Calculated properties

β-Si3N4(0001) covered with NH2 (6.0 nm⁻²) and NH (6.0 nm⁻²), band of the bend of NH bonded to two Si (2 modes per cell) at the reacting site before the step N-H* + SiCl4 → N-SiCl3* + HCl, lateral cell size 1.5 nm² / rev-vdW-DF2 (remark: not checked against measurements) / infrared intensity (per cell, field normal to the surface) 18 km/mol
a-ZnSnO3, reaction Sn-O + H2 → Sn-H + H-O of one molecule with one Sn-O bond, at a 2.09 Å scissile bond chosen as representative, where the attacked tin has 6 O ligands and the leaving oxygen binds 2 Sn and 1 Zn at 98° and 108° to the bond / PBE0-D3(BJ) on r²SCAN+rVV10 geometries (remark: a learned potential made the glass) / theoretical gap of the cell at Γ (before the molecule comes) 3.16 eV / theoretical gap of the cell at Γ (with the molecule beside it, before it reacts) 3.17 eV
MgO [Fm-3m], Sc on Mg's site next to a vacancy of Mg, charge +2, spin 3/2, about C2v symmetry, nucleus: Sc with 6 O at 2.05 to 2.17 Å, part of the defect, 3.57 Å from the atom with the most spin / DD-PBE0 on HSE06 geometries (remark: transition-metal guests' couplings missed their lab check) / isotropic ⁴⁵Sc hyperfine coupling a -0.14 MHz / axial ⁴⁵Sc hyperfine coupling b (A∥ = a + 2b) 0.16 MHz
3C-SiC, P_i defect, defects of charge +1 at 1 × 10²⁰ cm⁻³, no scattering by free electrons or holes / HSE06 (partly with r²SCAN force constants) + T-matrix and Boltzmann transport (remark: the same calculation in r2SCAN missed its lab check on dopants that give free carriers; the defect's scattering is probably a little low; may not be converged in the phonon mesh; from a small supercell, whose images affect the defect strongly) / lattice thermal conductivity at 300 K (free paths limited by boundaries to 20 nm) 26.5 W/(m K) / lattice thermal conductivity at 300 K (free paths limited by boundaries to 100 nm) 51.4 W/(m K) / lattice thermal conductivity at 300 K (free paths limited by boundaries to 1000 nm) 82.2 W/(m K)
a-InGaO (In:Ga = 1:5), Ga atom (bonded to 5 O at 1.85 to 2.23 Å), defect-free quenched configuration #5 / r²SCAN (remark: such values missed their lab check; a learned potential made the glass) / quadrupole coupling C_Q of ⁷¹Ga 8.9 MHz / field-gradient asymmetry η 0.71
GaF3(01-12) with a single GaF3 unit added, reaction Ga* + 3 F* + 2 PMe3(g) → GaF3(PMe3)2(g) at the added Ga atom (originally bonded to 6 F), lateral cell area of 2.01 nm² / ωB97M-V//r²SCAN+rVV10 (remark: not checked against measurements) / overall reaction energy per atom removed 0.42 eV
adsorbate-free monoclinic HfO2(001) surface, ordered monolayer of the carboxylic acid C7H5F9O2 (R-COOH → RCOO* + H*, R = 1H,1H,2H,2H-perfluorohexyl, H* on a surface anion) / r²SCAN+rVV10 on rev-vdW-DF2 geometries (remark: not checked against measurements; the surface may rebuild to a lower form; a small difference, which magnifies errors; at one density or more, includes a rearrangement of the surface) / reaction energy per added molecule (on going from 1.90 to 2.53 per nm², negative if favourable) -2.9 eV / reaction energy per added molecule (on going from 2.53 to 3.79 per nm², negative if favourable) -2.6 eV
HfSiO4 [I41/amd], interstitial Pt, in the lowest form on its migration path / HSE (remark: not checked against measurements) / relaxation volume (charge +2, Fermi level at the valence band top) 12.8 Å³ / relaxation volume (charge +2, Fermi level at the conduction band bottom) 20.7 Å³
gas-phase reaction SiH2Br2 + H2 → SiH3Br + HBr / PBE0-D3(BJ)//ωB97X-D3(BJ) / reaction enthalpy at 298 K 75.7 kJ/mol
elementary step cyclo[CH2CH2CH2CH2CH2CH2CHCH]* → cyclo[CH2CH2CH2CHCH2CH2CHCH]* + H* on the Al/Cu-terminated θ-CuAl2(101) surface / harmonic transition-state theory on r²SCAN+rVV10//rev-vdW-DF2 (remark: the same calculation in rev-vdW-DF2 missed its lab check on barriers) / log10 of the forward rate constant in s⁻¹ (200 °C) -2.9 / log10 of the forward rate constant in s⁻¹ (300 °C) -0.2 / log10 of the forward rate constant in s⁻¹ (400 °C) 1.7 / log10 of the backward rate constant in s⁻¹ (300 °C, per site at unit coverages) -0.3 / log10 of the reaction probability per collision from the gas (300 °C) -10.4
β-Ga2O3, Nb_Ga defect, Ga site with 6 O ligands, mean bond length 2.00 Å, net spin moment 0 μB when the charge is +2 and 1 μB when it is +1 / r²SCAN (remark: the host also self-traps holes; such values missed their lab check) / emission width at 0 K (hole capture at charge +1) 0.53 eV
layered hexagonal (held flat) AlN with C on 4.17% of the anion sites and O on 4.17% of the anion sites, Al48C2N44O2 supercell, zero stress / r²SCAN+rVV10 / effective coordination number of C 4.9 / mean bond length of C 1.943 Å
bare Co(0001) surface, Cl atom (in AlCl2; bonded to Al) of the adsorbed product of the step AlCl3 → AlCl2* + Cl*, adsorbed at an areal density of 1.19/nm² / PBEsol ΔSCF on r²SCAN+rVV10 geometries (remark: its lab check passed, but had no case like this; the product may have lower forms) / core-level Cl 2p3/2 binding energy (from the Fermi level, calibrated to one measured line) 198.89 eV
HCOOH(ads) → CHOH(ads) + O(ads) on acetylacetonate-covered Rh(111) (1.3 ligands/nm²), 1.57 nm² cell, acac: acetylacetonate / harmonic transition-state theory on optB88-vdW//rev-vdW-DF2 (remark: the same calculation in rev-vdW-DF2 missed its lab check on clean surfaces' barriers; the barrier may be too high, as the path starts above the reactants' lowest state; any barrier to entering the layer is left out) / log10 of the reaction probability per collision from the gas (300 °C, if the layer doesn't block it) -6.1
zinc-blende GaP [F-43m], Zn_Ga-Cd_Ga pair, charge -1, spin 1/2, about Cs symmetry, nucleus: P with 2 Ga at 2.31 Å, 1 Zn at 2.36 Å and 1 Cd at 2.55 Å, with the most spin / r²SCAN on HSE06 geometries / net spin on the atom (in its Voronoi cell) 0.259 electrons
RhSi [Pnma], Pd migration by the vacancy mechanism, on Rh's site, paired with a vacancy of Rh, axes b < a < c / RPBE on r²SCAN geometries (remark: not checked against measurements) / solute-vacancy binding energy (positive if they attract) 0.15 eV
α-cristobalite SiO2(101) at a hydroxyl coverage of 4.9 nm⁻² (one OH per silanol Si), reaction Sn-O-H* + SiH3(NiPr2) → Sn-O-SiH3* + HNiPr2 (next cycle's ligand exchange; following O-H* + SnCl4 → O-SnCl3* + HCl and then O-SnCl3* + H2O → O-SnCl2(OH)* + HCl and then O-SnCl2(OH)* + H2O → O-SnCl(OH)2* + HCl and then O-SnCl(OH)2* + H2O → O-Sn(OH)3* + HCl; the grafted Sn is bonded to one O and one OH of the surface), periodic cell with a 1.63 nm² cross section / r²SCAN+rVV10 (remark: other bonds change too; the starting surface has a lower form) / zero-point correction to the reaction energy (from the separated reactants to the separated products) 0.04 eV
pristine Mo(110), band of the umbrella of CH3 bonded to N (2 modes per cell) at the reacting site before the step NMe2* + H* → HNMe2 (earlier: HNMe2 dissociates at a bond to H), lateral cell size 1.1 nm² / GGA-PBEsol (remark: such values missed their lab check in r2SCAN+rVV10) / harmonic wavenumber (intensity-weighted mean) 1381 cm-1
a-Al2O3/a-InGaZnO4 stack, O atom (bonded to 1 S at 1.54 Å, 1 Al at 1.87 Å and 1 In at 2.43 Å; bonded to the added S; at the interface) at an O vacancy with added S (charge +6; 0.9 Å into the amorphous InGaZnO4 from the interface) in a stack / r²SCAN ΔSCF on HSE06 geometries (remark: atoms' shifts narrowly missed their lab check; one small model of the interface; includes a wider rearrangement of the stack; an unsure alignment; atoms move off their sites) / core-level O 1s binding-energy shift (relative to the same atom without the defect) 4.13 eV
amorphous In-Ga oxide (In:Ga = 2:1), In atom (bonded to 6 O; 3.74 Å from the defect) at interstitial H (charge -1; as H on metal; nearest metals Ga at 1.7 Å, In at 1.9 Å, Ga at 3.0 Å, In at 3.2 Å and In at 3.4 Å) / LAK on r²SCAN geometries (remark: such values missed their lab check, which had only other elements; a learned potential made the glass; the structure isn't a minimum in HSE06; usually not the lowest form at this charge; the sign means little, as η is near 1) / quadrupole coupling C_Q of ¹¹⁵In -225 MHz
a-InZnO (In:Zn = 1:2), Zn atom (bonded to 4 O; 3.92 Å from the defect) at an O vacancy holding two H (charge +2; as one H on metal and a hydroxyl; the missing O was bonded to 2 In and 1 Zn; nearest metals Zn at 1.9 Å, In at 2.0 Å, In at 2.0 Å, In at 3.2 Å and Zn at 3.9 Å) / LAK on r²SCAN geometries (remark: such values missed their lab check; a learned potential made the glass) / quadrupole coupling C_Q of ⁶⁷Zn 22.7 MHz
amorphous InGaZnO4 with 6.9 OH per nm², F atom (in F4W; bonded to W; accepting an H bond from O; one of 3 alike) of the adsorbed product of the step O-H* + O-WF5* → (O)2WF4* + HF (earlier: WF6 binds at O-H and loses F as HF), coverage 0.86 per nm² / r²SCAN+rVV10 (remark: one small patch, and a learned potential made the glass; the surface is metastable, as it has a lower form; the product may have lower forms) / bond length F-W 1.92 Å / hydrogen-bond length from H to its acceptor (accepted from O) 1.77 Å / height above the adsorbate-free surface's top heavy atom 0.5 Å
gaseous CF3Cl, name: chlorotrifluoromethane / binary-encounter-Bethe (BEB) theory on G0W0 levels//ωB97X-D3(BJ) (remark: not checked against measurements) / electron-impact ionization rate coefficient (Maxwellian electrons, kT = 2 eV) 3.8e-17 m³/s / electron-impact ionization rate coefficient (Maxwellian electrons, kT = 3 eV) 5.1e-16 m³/s / electron-impact ionization rate coefficient (Maxwellian electrons, kT = 5 eV) 5e-15 m³/s / electron-impact ionization rate coefficient (Maxwellian electrons, kT = 10 eV) 3.6e-14 m³/s
monoclinic ZrO2 [P2_1/c], Ta_Zr-Al_Zr pair, charge +1, spin 1/2, about C1 symmetry, nucleus: Zr with 7 O at 2.04 to 2.36 Å, 2.36 Å from the atom with the most spin / DD-PBE0 on HSE06 geometries (remark: a lower, rearranged state exists) / quadrupole coupling eQVzz/h of ⁹¹Zr -38.5 MHz / net spin on the atom (in its Voronoi cell) -0.009 electrons